Calculated properties

| Formula | Symmetry | Case | Functional | Remark | Result |
|---|---|---|---|---|---|
| α-cristobalite SiO2(101) surface with 4.9 single silanol groups per nm² | - | band of the O-H stretch of hydrogen-bonded OH bonded to Si (the higher in wavenumber of 2 such; one mode per cell) at the reacting site after the step O-H* + SiMe3(NC4H8) → O-SiMe2(NC4H8)* + CH4, 1.6 nm² cell | PBEsol | not checked against measurements; the product may have lower forms | per-cell infrared absorption intensity for light polarized normal to the surface 1.0 km/mol |
| O_3≡Si• dangling-bond centre near the interface of nitrided SiO2 on Si0.75Ge0.25(110) strained to Si | - | 6.1 Å into the amorphous SiO2 from interface 1, total charge +1, reaction: Si-H + H on an anion → bare Si + H2 | HISS | one path at one site in one model; the same calculation in HSE06 missed its lab check | relative IS energy (reference: neutral dangling bond alone + H2 gas + hole at Ev of Si0.75Ge0.25) -0.96 eV; transition-state energy relative to an isolated neutral dangling bond, gas-phase H2 and a hole at the valence-band maximum of Si0.75Ge0.25 -0.34 eV; energy of the reaction end point, taking the isolated charge-neutral dangling bond plus H2(g) plus a hole at the Si0.75Ge0.25 VBM as zero -0.54 eV |
| amorphous In-Ga-Zn oxide (In:Ga:Zn = 1:3:2) | - | In atom (bonded to 5 O; 2.63 Å from the defect) at interstitial H (charge +1; as a hydroxyl; nearest metals Ga at 2.4 Å, In at 2.6 Å, Ga at 2.7 Å, Zn at 2.9 Å and Ga at 3.2 Å) | HSE06 on r²SCAN geometries | such values missed their lab check, which had only other elements; a learned potential made the glass | ¹¹⁵In quadrupolar coupling constant C_Q -367 MHz |
| an extra O atom in amorphous VN | - | begun with parallel moments, in one cell, at the most stable site, with nearby atoms V 1.96, V 1.98, V 2.01, V 2.10 Å away | PBEsol | a most stable site has a host atom moved to another place, and a lower one may have been missed; a learned potential made the glass | frequency of the lowest of three localized O vibrations with the host held fixed 390 1/cm; O vibrational frequency (host atoms fixed, middle of three modes) 490 1/cm; ν_max of the three O modes (host fixed) 519 1/cm |
| InCl2I···SiH2ClI product complex formed by gas-phase ligand exchange between InCl3 and SiH2I2 | - | singlet | PBE0-D3(BJ)//ωB97X-D3(BJ) | not checked against measurements | enthalpy at 298 K with respect to the infinitely separated reactants -80.6 kJ/mol |
| AuAl2 | Fm-3m | Ir on Al's site | r2SCAN | not checked against measurements | Ir impurity formation energy, referenced to bulk Ir and bulk Al 1.72 eV |
| gas-phase oxidative addition Cu(hfac) + N2H4 → Cu(hfac)(NH2)2 | - | hfac: hexafluoroacetylacetonate | r²SCAN-D4//ωB97X-D3(BJ) | the same calculation in ωB97M-V missed its lab check on transition metals' reaction enthalpies | reaction enthalpy ΔHr (298 K) -117.5 kJ/mol |
| β-Si3N4(0001) functionalized with 6.0 NH2 and 6.0 NH per square nanometer | - | reaction N-W(NtBu)2(NMe2)* + N2H4 → N-W(NtBu)2(NHNH2)* + HNMe2 (co-reactant's ligand exchange; following N-H* + W(NtBu)2(NMe2)2 → N-W(NtBu)2(NMe2)* + HNMe2; the grafted W is bonded to one NH of the surface), 1.50 nm² cell | r²SCAN+rVV10 | - | d_W–N (newly formed bond, final state) 1.95 Å; d_H–N (newly formed bond, final state) 1.03 Å |